Computed values

Q: What does BEEF-vdW give for BaHg2 in Imma?
A: The average DOS within approximately ±0.2 eV of the Fermi level is 0.716 states/eV per atom.

Q: What does DFT-PBEsol give for Mg2In7 in P-31m (remark: doubtful: the k-mesh, or the interpolation on it, may be too coarse)?
A: The average DOS within approximately ±0.2 eV of the Fermi level is 0.290 states/eV per atom.

Task: estimate the DFT-r2SCAN result for a (110) film of MgMnRhPt (about 9 Å thick, with Li for the outermost Mg) (remark: doubtful).
Answer: average DOS within approximately ±0.2 eV of the Fermi level 0.583 states/eV per atom

Q: What does DFT-r2SCAN give for TaCo3 in I4/mmm?
A: The average DOS within approximately ±0.2 eV of the Fermi level is 0.869 states/eV per atom, the average v_F is 3.019 10⁵ m/s, the DOS spin polarization near E_F is -66.09 % and the highest spin magnetic moment among all atomic sites is 1.261 μB.

Q: What does DFT-PBEsol give for Ba3TcO6(010) in C2/m (6.0 Å slab) (remark: doubtful: the average over energy may be far from the value at the Fermi level itself, and can even change the other way)?
A: The average DOS within approximately ±0.2 eV of the Fermi level is 0.538 states/eV per atom.

Task: estimate the DFT-r2SCAN result for MnFe2Co3 in Cmmm.
Answer: average DOS within approximately ±0.2 eV of the Fermi level 0.505 states/eV per atom, DOS spin polarization near E_F -39.77 % and highest spin magnetic moment among all atomic sites 3.308 μB

Q: What does DFT-HSE06 give for Ti2RhSi2(100) in P4/mbm (6.1 Å slab)?
A: The average DOS within approximately ±0.2 eV of the Fermi level is 0.555 states/eV per atom.

Q: What does OFR2 give for La3Ti2N6(101) in I4/mmm (11.6 Å slab)?
A: The average DOS within approximately ±0.2 eV of the Fermi level is 0.374 states/eV per atom.

Q: What does DFT-r2SCAN give for Ag5Cu3(100) in I4mm (7.9 Å slab) (remark: doubtful)?
A: The average DOS within approximately ±0.2 eV of the Fermi level is 0.353 states/eV per atom.

Q: What does DFT-PBEsol give for ScRuPtSn in I-4m2?
A: The average DOS within approximately ±0.2 eV of the Fermi level is 0.266 states/eV per atom, the average v_F is 7.359 10⁵ m/s, the shear modulus (VRH average) is 84.37 GPa, the aggregate Young's modulus Y (VRH) is 219.1 GPa, the C11 is 267.6 GPa and the C12 is 134.7 GPa.

Q: What does DFT-r2SCAN give for NiAu4Ag in P4/mmm?
A: The average DOS within approximately ±0.2 eV of the Fermi level is 0.448 states/eV per atom.

Q: What does N12 give for Y2ScAu2 in P4/mbm?
A: The average DOS within approximately ±0.2 eV of the Fermi level is 1.551 states/eV per atom.

Task: estimate the DFT-HSE06 result for Mg2ZrRh(110) in P4mm (9.2 Å slab).
Answer: average DOS within approximately ±0.2 eV of the Fermi level 0.490 states/eV per atom

Task: estimate the DFT-PBEsol result for a slab model of the (10-10) surface of La2PdAl6 (~10 Å thick, indexed on the ordered crystal's axes).
Answer: average DOS within approximately ±0.2 eV of the Fermi level 0.504 states/eV per atom

Task: estimate the DFT-r2SCAN result for Pt2CuGa(100) in I4/mmm (7.9 Å slab).
Answer: average DOS within approximately ±0.2 eV of the Fermi level 0.388 states/eV per atom

Q: What does vdW-DF-C09 give for a (101) film of Mn3N2 (about 11 Å thick, with Fe for the outermost Mn)?
A: The average DOS within approximately ±0.2 eV of the Fermi level is 0.976 states/eV per atom, the DOS spin polarization near E_F is 20.21 % and the highest spin magnetic moment among all atomic sites is 2.281 μB.